Simulation summary

When CuInTe2 (I-42d) is measured, the electron mass is 0.155 m_e (density-of-states, n-type, carrier concentration vs temperature). chalcopyrite CuInTe2 was studied in r2SCAN, where its average electron effective mass equals 0.06 mₑ.

CaCdSn2O6 (R3, rhombohedral) was studied in r2SCAN, where its average electron effective mass equals 0.27 mₑ.

Within HSE06 with spin-orbit coupling where it matters, vacancy-ordered double perovskite Rb2HfCl6 (Fm-3m) (carriers: electrons) is found to have an average electron effective mass of 2.09 mₑ.

delafossite LuAgO2 (R-3m, rhombohedral) was studied in r2SCAN, where its average electron effective mass equals 0.55 mₑ.

Within r2SCAN, Ca2ScAsS2 (I4/mmm, tetragonal) is found to have an average electron effective mass of 0.13 mₑ.

Within r2SCAN, Hg3As4O12 (P-31m, trigonal) is found to have an average electron effective mass of 0.23 mₑ.

Within r2SCAN, CuScTe2 (P3m1, trigonal) is found to have an average electron effective mass of 0.72 mₑ.

cubic antiperovskite K3OCl was studied in r2SCAN, where its average electron effective mass equals 0.45 mₑ.

Within r²SCAN+rVV10, TlOBr (Pmmn) is found to have an average electron effective mass of 0.21 mₑ.

Within r2SCAN, Dion–Jacobson RbCa2Ta3O10 is found to have an average electron effective mass of 0.44 mₑ.

Within r²SCAN+rVV10, LaSeCl (Pnma, orthorhombic) is found to have an average electron effective mass of 0.66 mₑ.

LiCrS2 (P-3m1, trigonal) was studied in r2SCAN, where its average electron effective mass equals 1.38 mₑ.

Within r2SCAN, CaMgCdN2 (P3m1, trigonal) is found to have an average electron effective mass of 0.16 mₑ.

Within r2SCAN, Ga2GeSe2 (P3m1, trigonal) is found to have an average electron effective mass of 0.12 mₑ.

Tl2CaO2 (R-3m) was studied in r2SCAN, where its average electron effective mass equals 0.59 mₑ.

Within r2SCAN, KMgP (P4/nmm, tetragonal) is found to have an average electron effective mass of 0.25 mₑ.

Rb2BiInBr6 (I4/m, tetragonal) was studied in r²SCAN+rVV10, where its average electron effective mass equals 0.22 mₑ.

MgSbS2Br (C2/m, monoclinic) was studied in r2SCAN, where its average electron effective mass equals 0.49 mₑ.

Within r2SCAN, YOI (P4/nmm, tetragonal) is found to have an average electron effective mass of 1.70 mₑ.

Within r2SCAN, HfSnO4 (P2/c, monoclinic) is found to have an average electron effective mass of 0.49 mₑ.

NaCdO(OH) (Cmcm, orthorhombic) was studied in r²SCAN+rVV10, where its average electron effective mass equals 0.29 mₑ.

Within r2SCAN, Li2MgZnSb2 (I-42d, tetragonal) is found to have an average electron effective mass of 0.34 mₑ.

Li2FeGaTe4 (P-4m2, tetragonal) was studied in r²SCAN+rVV10, where its average electron effective mass equals 4.22 mₑ.

NaSnP (P63mc, hexagonal) was studied in r2SCAN, where its average electron effective mass equals 0.31 mₑ.

Within r²SCAN+rVV10, Hg2As3Br (C2/c) is found to have an average electron effective mass of 0.37 mₑ.

Sc2Ge2O7 (Fd-3m) was studied in r2SCAN, where its average electron effective mass equals 2.39 mₑ.

Al4As2O9 (P-3c1) was studied in r2SCAN, where its average electron effective mass equals 2.73 mₑ.

Measurements on CdO (Fm-3m) find an electron mass of 0.3 m_e. CdO (P42/mnm) was studied in r2SCAN, where its average electron effective mass equals 0.09 mₑ.

Within r²SCAN+rVV10, MnPSe3 (R-3, rhombohedral) is found to have an average electron effective mass of 1.08 mₑ.

Within r2SCAN, NaNbO2 (P-6m2, hexagonal) is found to have an average electron effective mass of 1.26 mₑ.

Ba3Pb5S8 (R-3m, rhombohedral) was studied in r²SCAN+rVV10, where its average electron effective mass equals 0.33 mₑ.

YInSb2O8 (P-31m, trigonal) was studied in r2SCAN, where its average electron effective mass equals 0.40 mₑ.